Computed values

## amorphous InGaZnO4 (cooled at 270 K/ps), O atom (bonded to 2 In and 1 Ga at 1.90 to 2.24 Å), defect-free, quenched sample 4
HSE06 on r2SCAN geometries results
remark: such values missed their lab check; a learned potential made the glass
C_Q (e²qQ/h) of ¹⁷O: 4.94 MHz